First-principles data

Task: estimate the rev-vdW-DF2 result for an adatom of Pd on free-standing monolayer InSe (remark: such values missed their lab check).
Answer: transition level above valence band (+1/0) -0.21 eV, transition level below conduction band (+1/0) 1.67 eV and transition level relative to the vacuum level (+1/0) -6.37 eV

Q: What does G0W0 from r²SCAN + r²SCAN relaxation energies give for an interstitial titanium atom (Ti_i) in HfZrO4 (P2_1, No. 4) (chemically ordered alloy) (remark: a lower state may be missing; less sure for a partly filled d or f shell; a charge may not be stable; the host's gap may be too narrow; not converged with the cell's size; not checked against measurements)?
A: The transition level above valence band (+1/0) is 4.43 eV.

Q: What does DD-RSH-CAM give for Bi replacing Al in AlN (aluminum nitride) (remark: spin-orbit coupling matters here, and is left out; a charge may not be stable)?
A: The transition level above valence band (-3/-4) is 6.35 eV and the transition level below conduction band (-3/-4) is 0.04 eV.

Task: estimate the DFT-r2SCAN result for a hafnium monovacancy (V_Hf) in zircon-type HfSiO4 (spin-polarized, total moment 1 μB at charge state +1 and 0 μB at charge state 0) (remark: this method missed its lab check).
Answer: transition level above valence band (+1/0) 0.23 eV and transition level below conduction band (+1/0) 5.76 eV

Q: What does DD-RSH-CAM give for cadmium substituting for gallium (Cd_Ga) in ZnInGaO4 (R3m, No. 160) (remark: a lower state may be missing; the host's gap may be too wide; this method missed its lab check)?
A: The transition level above valence band (0/-1) is 2.00 eV and the transition level below conduction band (0/-1) is 2.47 eV.

Task: estimate the DD-RSH-CAM result for an interstitial argon atom (Ar_i) in ferroelectric orthorhombic ZrO2 (remark: the carriers may be the host's own; a lower state may be missing; a charge may not be stable; the guest may have taken a host atom's site; this method missed its lab check).
Answer: transition level above valence band (+4/+2) 1.25 eV and transition level below conduction band (+4/+2) 5.22 eV

Task: estimate the r²SCAN+rVV10 + spin-orbit coupling result for Mg substituting for Sn in free-standing monolayer 1T-SnSe2 (remark: one charge is never the lowest in HSE06 (negative U); such values missed their lab check).
Answer: transition level above valence band (+2/+1) -0.19 eV, transition level below conduction band (+2/+1) 1.26 eV, transition level relative to the vacuum level (+2/+1) -6.48 eV, transition level above valence band (+1/0) -0.15 eV, transition level below conduction band (+1/0) 1.22 eV and transition level relative to the vacuum level (+1/0) -6.44 eV

Q: What does DFT-HSE06 give for cobalt substituting for zinc (Co_Zn) in zinc-blende ZnTe (remark: spin-orbit coupling matters here, and is left out; less sure for a partly filled d or f shell; this method missed its lab check)?
A: The transition level above valence band (0/-1) is 1.57 eV and the transition level below conduction band (0/-1) is 0.75 eV.

Q: What does DFT-HSE06 give for a vacancy of Hf in free-standing monolayer 1T-HfSe2 (remark: such values missed their lab check)?
A: The transition level above valence band (0/-2) is 1.02 eV, the transition level below conduction band (0/-2) is 0.34 eV and the transition level relative to the vacuum level (0/-2) is -5.12 eV.

Q: What does DD-r²SCAN give for a phosphorus–vacancy defect pair (P_Si–V_O) in alpha-quartz SiO2 (lowest-energy structure taken separately for each charge) (remark: not checked against measurements)?
A: The transition level above valence band (0/-1) is 8.02 eV.

Task: estimate the DFT-HSE06 result for Y on C's site in 4H-SiC (P63mc) (on the 2a site with 4 Si neighbours at a mean 1.89 Å) (remark: the host's gap may be too narrow; not checked against measurements).
Answer: transition level above valence band (+1/-1) 2.54 eV and transition level below conduction band (+1/-1) 0.60 eV

Task: estimate the DFT-HSE06 result for a carbon–hydrogen defect pair (C_Si–H_i) in β-Si3N4 (net spin moment: 1 μB for charge -2, 0 μB for charge -3, metastable defect configuration for charge -3) (remark: it has rearranged away from the named sites; one charge is never the lowest (negative U)).
Answer: transition level above valence band (-2/-3) 4.33 eV and transition level below conduction band (-2/-3) 1.43 eV

Q: What does r²SCAN+rVV10 give for an adatom of H on free-standing monolayer WSe2 (2H) under 2% biaxial tension (remark: the same atoms are lower as another defect; such values missed their lab check)?
A: The transition level above valence band (+1/0) is 0.84 eV, the transition level below conduction band (+1/0) is 0.62 eV, the transition level relative to the vacuum level (+1/0) is -4.60 eV, the transition level above valence band (0/-1) is 1.57 eV, the transition level below conduction band (0/-1) is -0.11 eV and the transition level relative to the vacuum level (0/-1) is -3.87 eV.

Q: What does DD-RSH-CAM give for tantalum substituting for aluminum (Ta_Al) in GaAl7N8 (Cm, No. 8) (atomically ordered alloy, substitution at the 4b Wyckoff site, 4 neighbouring N atoms, average site–N distance 1.89 Å) (remark: spin-orbit coupling matters here, and is left out; less sure for a partly filled d or f shell)?
A: The transition level above valence band (+2/+1) is 3.81 eV, the transition level below conduction band (+2/+1) is 2.18 eV, the transition level above valence band (+1/0) is 4.52 eV and the transition level below conduction band (+1/0) is 1.46 eV.

Q: What does DFT-HSE06 give for gold substituting for hafnium (Au_Hf) in monoclinic HfO2 (remark: spin-orbit coupling matters here, and is left out; less sure for a partly filled d or f shell; the host's gap may be too narrow)?
A: The transition level above valence band (+1/-1) is 1.37 eV and the transition level below conduction band (+1/-1) is 4.32 eV.

Task: estimate the DD-RSH-CAM result for molybdenum substituting for zinc (Mo_Zn) in wurtzite ZnO (P6_3mc, No. 186) (remark: less sure for a partly filled d or f shell; the host's gap may be too wide).
Answer: transition level above valence band (+4/+3) 1.12 eV, transition level below conduction band (+4/+3) 2.82 eV, transition level above valence band (+3/+2) 1.93 eV and transition level below conduction band (+3/+2) 2.01 eV

Q: What does dielectric-dependent range-separated hybrid r²SCAN give for a cross-layer V_S–V_S divacancy in free-standing monolayer 1T-PtS2 (remark: such values missed their lab check)?
A: The transition level above valence band (+1/0) is 0.91 eV, the transition level below conduction band (+1/0) is 2.25 eV, the transition level relative to the vacuum level (+1/0) is -6.35 eV, the transition level above valence band (0/-1) is 2.11 eV, the transition level below conduction band (0/-1) is 1.05 eV and the transition level relative to the vacuum level (0/-1) is -5.15 eV.

Task: estimate the DFT-r2SCAN result for F on O's site next to F on O's site in MgO (Fm-3m) (in its lowest form at each charge) (remark: the pair may not be bound; not checked against measurements).
Answer: transition level above valence band (+2/0) 5.29 eV, pressure coefficient of the transition level's height above the valence band (+2/0) 32 meV/GPa and pressure coefficient of the transition level's depth below the conduction band (+2/0) 30 meV/GPa

Task: estimate the DFT-r2SCAN result for interstitial Re in diamond cubic Si (Fd-3m) (in its lowest form at each charge).
Answer: transition level above valence band (0/-1) 0.76 eV, pressure coefficient of the transition level's height above the valence band (0/-1) -12 meV/GPa and pressure coefficient of the transition level's depth below the conduction band (0/-1) -6 meV/GPa
Experimentally, Si (Fd-3m) has a defect level below the conduction band of 0.07 eV (for Re, acceptor, interstitial, DLTS).

Task: estimate the rev-vdW-DF2 result for Re_Mo in free-standing monolayer 2H-MoS2 under 2% biaxial tensile strain (remark: depends on the cell's size; such values missed their lab check).
Answer: transition level above valence band (+1/0) 0.83 eV, transition level below conduction band (+1/0) 0.48 eV and transition level relative to the vacuum level (+1/0) -5.22 eV

Task: estimate the r²SCAN with HSE06 band edges result for gold substituting for germanium (Au_Ge) in GeSi3 (P-4m2, No. 115) (chemically ordered alloy) (remark: spin-orbit coupling matters here, and is left out; less sure for a partly filled d or f shell; this method missed its lab check).
Answer: transition level above valence band (+1/0) 0.32 eV, transition level below conduction band (+1/0) 0.60 eV, transition level above valence band (0/-1) 0.62 eV and transition level below conduction band (0/-1) 0.31 eV

Task: estimate the DFT-HSE06 result for Ir on Ti's site in anatase TiO2 (I41/amd) (remark: spin-orbit coupling matters here, and is left out; less sure for a partly filled d or f shell; the host's gap is unsure).
Answer: transition level above valence band (+1/0) 2.14 eV, transition level below conduction band (+1/0) 1.54 eV, transition level above valence band (0/-1) 2.78 eV and transition level below conduction band (0/-1) 0.90 eV

Q: What does DFT-r2SCAN give for Ge on C's site next to O on C's site in C (Fd-3m) (in its lowest form at each charge)?
A: The transition level above valence band (0/-1) is 3.01 eV, the pressure coefficient of the transition level's height above the valence band (0/-1) is 10 meV/GPa and the pressure coefficient of the transition level's depth below the conduction band (0/-1) is -5 meV/GPa.

Task: estimate the r²SCAN with HSE06 band edges result for an interstitial cobalt atom (Co_i) in sinoite (Si2ON2) (remark: a lower state may be missing; less sure for a partly filled d or f shell; a charge may not be stable; the host's gap may be too narrow).
Answer: transition level above valence band (+1/0) 4.43 eV, transition level below conduction band (+1/0) 2.18 eV, transition level above valence band (0/-1) 4.48 eV and transition level below conduction band (0/-1) 2.13 eV

Task: estimate the DFT-HSE06 result for an interstitial ruthenium atom (Ru_i) in wurtzite GaN (lowest-energy structure taken separately for each charge) (remark: the spin is unsure; not checked against measurements).
Answer: transition level above valence band (+2/0) 2.57 eV, pressure coefficient of the transition level's height above the valence band (+2/0) 24 meV/GPa and pressure coefficient of the transition level's depth below the conduction band (+2/0) 14 meV/GPa

Q: What does DFT-HSE06 give for cobalt substituting for tin (Co_Sn) in rutile SnO2 (P4_2/mnm, No. 136) (remark: less sure for a partly filled d or f shell; the host's gap may be too narrow; this method missed its lab check)?
A: The transition level above valence band (0/-1) is 1.06 eV and the transition level below conduction band (0/-1) is 1.80 eV.

Task: estimate the rev-vdW-DF2 result for vacancy–impurity complex Si_B–V_N in 2D h-BN (free-standing monolayer) (remark: such values missed their lab check).
Answer: transition level above valence band (+2/+1) -1.67 eV, transition level relative to the vacuum level (+2/+1) -7.64 eV, transition level above valence band (+1/0) 0.33 eV, transition level relative to the vacuum level (+1/0) -5.65 eV, transition level above valence band (0/-1) 4.00 eV and transition level relative to the vacuum level (0/-1) -1.97 eV

Task: estimate the DFT-HSE06 result for a phosphorus–phosphorus defect pair (P_Ge–P_Ge) in alpha-Ge (lowest-energy structure taken separately for each charge) (remark: the pair may not be bound).
Answer: transition level above valence band (+1/0) 0.30 eV, pressure coefficient of the transition level's height above the valence band (+1/0) 15 meV/GPa and pressure coefficient of the transition level's depth below the conduction band (+1/0) 35 meV/GPa

Task: estimate the dielectric-dependent range-separated hybrid r²SCAN result for free-standing 2H-MoTe2 monolayer with Se at the Te site (remark: the defect holds the carrier little better than the perfect sheet does; such values missed their lab check).
Answer: transition level above valence band (0/-1) 1.89 eV, transition level below conduction band (0/-1) 0.01 eV and transition level relative to the vacuum level (0/-1) -3.51 eV

Task: estimate the DD-RSH-CAM result for titanium substituting for tantalum (Ti_Ta) in B-Ta2O5 (C2/c, No. 15) (remark: less sure for a partly filled d or f shell; this method missed its lab check).
Answer: transition level above valence band (-1/-2) 4.61 eV and transition level below conduction band (-1/-2) 1.04 eV

Q: What does G0W0 from r²SCAN + r²SCAN relaxation energies give for rhodium substituting for gallium (Rh_Ga) in CuAu-I GaAlAs2 (chemically ordered alloy) (remark: less sure for a partly filled d or f shell; a charge may not be stable; not converged with the cell's size; not checked against measurements)?
A: The transition level above valence band (+2/+1) is 0.20 eV.

Q: What does r²SCAN with HSE06 band edges + a hydrogenic model with r²SCAN's band mass give for an interstitial phosphorus atom (P_i) in tetragonal GeO2 (remark: a lower state may be missing; an unsure finite-size correction; the host's gap may be too narrow)?
A: The transition level above valence band (+3/+2) is 3.56 eV and the transition level below conduction band (+3/+2) is 0.20 eV.